Simulation summary

Crystal & Symmetry & Method & Result \\
\hline
Al₂GaRhSc₃Si₂ & Amm2 & r2SCAN meta-GGA & electric field gradient V_zz at Al -2.50 ×10²¹ V/m²; asymmetry parameter of the electric field gradient at Al 0.53; unsigned quadrupole coupling constant (QCC) of Al 8.87 MHz; highest pure quadrupole resonance frequency of aluminum 2.54 MHz; electric field gradient V_zz at Si -2.38 ×10²¹ V/m²; asymmetry parameter of the electric field gradient at Si 0.59 \\
V₄SiC₂As & P-6m2 & r2SCAN meta-GGA & electric field gradient V_zz at Si -6.26 ×10²¹ V/m²; asymmetry parameter of the electric field gradient at Si 0.00; electric field gradient V_zz at C 0.16 ×10²¹ V/m²; asymmetry parameter of the electric field gradient at C 0.00; electric field gradient V_zz at As -10.9 ×10²¹ V/m²; asymmetry parameter of the electric field gradient at As 0.00 \\
AlHfB₄ & Immm & r2SCAN meta-GGA & electric field gradient V_zz at Hf 7.74 ×10²¹ V/m²; asymmetry parameter of the electric field gradient at Hf 0.41; unsigned quadrupole coupling constant (QCC) of Hf 631 MHz; highest pure quadrupole resonance frequency of hafnium 133 MHz; electric field gradient V_zz at Al 1.86 ×10²¹ V/m²; asymmetry parameter of the electric field gradient at Al 0.87 \\
rubidium perrhenate & I4₁/a & r2SCAN meta-GGA & electric field gradient V_zz at Rb -1.58 ×10²¹ V/m²; asymmetry parameter of the electric field gradient at Rb 0.00; unsigned quadrupole coupling constant (QCC) of Rb 5.11 MHz; highest pure quadrupole resonance frequency of rubidium 2.56 MHz; electric field gradient V_zz at Re 2.76 ×10²¹ V/m²; asymmetry parameter of the electric field gradient at Re 0.00 \\
KGdCoO3 & Cmcm & r2SCAN+U & electric field gradient V_zz at K 0.84 ×10²¹ V/m²; asymmetry parameter of the electric field gradient at K 0.43; unsigned quadrupole coupling constant (QCC) of K 1.22 MHz; highest pure quadrupole resonance frequency of potassium 0.630 MHz; electric field gradient V_zz at Gd 22.0 ×10²¹ V/m²; asymmetry parameter of the electric field gradient at Gd 0.78 \\
Sn₃InBa₄ & Pmm2 & r2SCAN meta-GGA & electric field gradient V_zz at In 4.18 ×10²¹ V/m²; asymmetry parameter of the electric field gradient at In 0.36; unsigned quadrupole coupling constant (QCC) of In 78.0 MHz; highest pure quadrupole resonance frequency of indium 12.9 MHz \\
C10H10Br2Cl6N2Sn & P21/c & r2SCAN+rVV10 & electric field gradient V_zz at Br 82.1 ×10²¹ V/m²; asymmetry parameter of the electric field gradient at Br 0.15; unsigned quadrupole coupling constant (QCC) of Br 613 MHz; highest pure quadrupole resonance frequency of bromine 308 MHz \\
Al₃GaEu & I4mm & r2SCAN meta-GGA & electric field gradient V_zz at Eu 3.75 ×10²¹ V/m²; asymmetry parameter of the electric field gradient at Eu 0.00; unsigned quadrupole coupling constant (QCC) of Eu 81.9 MHz; highest pure quadrupole resonance frequency of europium 24.6 MHz; electric field gradient V_zz at Ga -0.46 ×10²¹ V/m²; asymmetry parameter of the electric field gradient at Ga 0.00 \\